We ran LDA on ZnPo (P63mc) (+3% biaxial strain in the (0001) plane) and found that its elastic strain energy is 15.20 meV atom⁻¹ and its average in-plane normal stress (+ tensile, − compressive) is 2.562 GPa.
When Fe$_{2}$Ni$_{3}$Cu (P4/mmm) (biaxial ε$_{∥}$ = -0.75%, (110) plane) is calculated with GGA-PBEsol, the magnetic moment per atom is 1.10 μB per atom.
We ran rSCAN on KHBr2 (I4/mcm) and found that its mean atomic volume is 27.5 Å3/atom.
When Sn$_{8}$Bi$_{2}$AsP$_{3}$ (Pm) is calculated with r²SCAN, the calculated E$_{g}$ is 0.00 eV.
When Sb$_{2}$SSe$_{2}$ (C2/m) (under 0.5 GPa) is calculated with r²SCAN+D3(BJ) (remark: doubtful), the reciprocal of the direction-averaged inverse hole effective mass is 0.418 m_e.
When Ca$_{2}$FeRu$_{3}$Si$_{2}$P$_{2}$ (Iba2) is calculated with PET-OMat-S (machine-learned potential), the polycrystalline transverse sound velocity is 3.628 km/s and the Debye temperature from elastic constants is 473.0 K.
When plutonium (Pu) (Fddd) (biaxial ε$_{∥}$ = +1.2%, (010) plane) is calculated with HISS (remark: doubtful: it relaxed to a cell whose proportions differ from the given one's by over 8%), the density of electronic states g(E) within roughly 0.2 eV on either side of the Fermi level is 0.404 states/eV per atom, the average band velocity magnitude at E$_{F}$ is 3.661 10⁵ m/s, the elastic strain energy is 8.541 meV atom⁻¹ and the average in-plane normal stress (+ tensile, − compressive) is 6.786 GPa.
We ran r²SCAN on Ti$_{2}$Cr (I4/mmm) and found that its density of electronic states g(E) within roughly 0.2 eV on either side of the Fermi level is 1.573 states/eV per atom and its average band velocity magnitude at E$_{F}$ is 2.550 10⁵ m/s.